Formula, Symmetry, Case, Functional, Remark, Ionisation energy [eV]
MgLu2TiO6, P21/c, "(010) surface plane, t_film = 8.3 Å", SOGGA, -, 5.90
low-temperature orthorhombic NaCN, Pmmn, "(001) surface plane, t_film = 9.7 Å", r²SCAN, -, 7.42
Pb4CdS5, I4/m, "(001) surface plane, t_film = 5.9 Å", r²SCAN+rVV10, -, 4.82
Cd5HgTe6, C2, "(100) surface plane, t_film = 6.9 Å", HSE06, -, 5.59
FrLuS2, R-3m, "(11-20) surface plane, t_film = 7.9 Å", r²SCAN+SOC, -, 4.31
Cd2SeTe, P4/nmm, "(100) surface, 8.3 Å film", r²SCAN, -, 5.07
AuAgBiSe3, P21/m, "(010) surface plane, t_film = 8.2 Å", MS-B86bl, -, 4.87
ZrPdGe, P21/m, "(010) surface plane, t_film = 3.9 Å", HSE06, doubtful: this k-mesh is coarse for a metal, 4.68
HgZn2Se3, Cc, "(010) surface plane, t_film = 6.2 Å", LDA, -, 5.67
TiS2I2, P-1, "nanosheet, number of layers: 2", r²SCAN, -, 6.08
LaTaO4, I41/a, "(001) surface plane, t_film = 8.6 Å", N12-SX, -, 7.78
K4BeP2, R-3m, "(11-20) surface plane, t_film = 13.8 Å", vdW-DF3-opt1, -, 2.87
PbBrI, Pnma, "(001) surface plane, t_film = 10.6 Å", r²SCAN+rVV10, -, 6.75
MgCd5Te6, Cm, "(010) surface plane, t_film = 20.6 Å", PBEsol, -, 5.38
ordered Hf0.5Ti0.5S2, C2/m, "nanosheet, number of layers: 4", HISS, -, 7.03
Cu2HfS3, P21/m, "(010) surface plane, t_film = 5.5 Å", HSE06, -, 5.68
KLiBr2, Cmcm, "(010) surface, 7.2 Å film", HSE06, -, 7.36
WTe2, -, nanosheet, HSE06, -, 5.03
Li2TeI6, -, nanosheet, LDA, -, 6.55
LiVF6, C2/m, "(100) surface plane, t_film = 11.3 Å", LDA, -, 10.00
BeZnTe2, Pna21, "(010) surface plane, t_film = 4.1 Å", PBEsol, -, 5.78
BeCd3S4, I-42m, "(100) surface, 14.0 Å film", LDA, -, 6.27
Ba6PtS5, C2/m, "(010) surface plane, t_film = 13.4 Å", rev-vdW-DF2, -, 4.02
ordered In0.6Ga0.4P, Imm2, "(100) surface plane, t_film = 8.0 Å", TASK, -, 5.53